DFT results

compound	space group	theory	density of states within about 0.2 eV of the Fermi level [states/eV per atom]	spin polarisation near the Fermi level [%]	largest spin moment on one atom [μB]
Rh$_2$Co$_3$Ni	C2/m	r²SCAN	0.864	-58.82	2.088